Task: estimate the r2SCAN+rVV10 shifted to the HSE06 gap result for Ta₃SeI₇ (space group P6₃mc, no. 186).
Answer: calculated absorption onset relative to the band gap 0.09 eV, energy at which direct absorption first reaches 10 per micrometre 1.62 eV, coefficient of direct absorption for 589 nm light 8.3 per μm and η_max of an ideal 0.5 μm thick solar cell (direct transitions only) 30.7 %

Task: estimate the r2SCAN shifted to the HSE06 gap result for BaAg₆O₄ (space group Pnna, no. 52).
Answer: calculated absorption onset relative to the band gap 0.35 eV, energy at which direct absorption first reaches 10 per micrometre 2.88 eV, coefficient of direct absorption for 589 nm light 0.00 per μm and η_max of an ideal 0.5 μm thick solar cell (direct transitions only) 12.3 %

Q: What does r2SCAN+rVV10 shifted to the HSE06 gap give for BaBi₂SnS₆ (space group R3, no. 146)?
A: The calculated absorption onset relative to the band gap is 0.50 eV, the energy at which direct absorption first reaches 10 per micrometre is 2.11 eV, the coefficient of direct absorption for 589 nm light is 10 per μm and the η_max of an ideal 0.5 μm thick solar cell (direct transitions only) is 16.3 %.

Task: estimate the r2SCAN shifted to the HSE06 gap result for LaCmS₃ (space group Pnma, no. 62).
Answer: calculated absorption onset relative to the band gap 0.72 eV, energy at which direct absorption first reaches 10 per micrometre 3.00 eV, coefficient of direct absorption for 589 nm light 0.77 per μm and η_max of an ideal 0.5 μm thick solar cell (direct transitions only) 12.9 %

Task: estimate the r2SCAN+rVV10 shifted to the HSE06 gap result for PbSnAt4 (space group P2/m).
Answer: calculated absorption onset relative to the band gap 0.36 eV, energy at which direct absorption first reaches 10 per micrometre 2.71 eV, coefficient of direct absorption for 589 nm light 0.94 per μm and η_max of an ideal 0.5 μm thick solar cell (direct transitions only) 19.5 %

Task: estimate the r2SCAN+rVV10 shifted to the HSE06 gap result for FrPmSe2 (space group R-3m) (remark: 4f levels left out).
Answer: calculated absorption onset relative to the band gap 0.56 eV, energy at which direct absorption first reaches 10 per micrometre 3.25 eV, coefficient of direct absorption for 589 nm light 0.00 per μm and η_max of an ideal 0.5 μm thick solar cell (direct transitions only) 2.6 %

Task: estimate the r2SCAN shifted to the HSE06 gap result for BPSe4 (space group I-4).
Answer: calculated absorption onset relative to the band gap 0.77 eV, energy at which direct absorption first reaches 10 per micrometre 3.23 eV, coefficient of direct absorption for 589 nm light 0.00 per μm and η_max of an ideal 0.5 μm thick solar cell (direct transitions only) 6.2 %

Task: estimate the r2SCAN+rVV10 shifted to the HSE06 gap result for Cs₂MoSe₄ (space group Pnma, no. 62).
Answer: calculated absorption onset relative to the band gap 0.14 eV, energy at which direct absorption first reaches 10 per micrometre 2.18 eV, coefficient of direct absorption for 589 nm light 5.4 per μm and η_max of an ideal 0.5 μm thick solar cell (direct transitions only) 22.0 %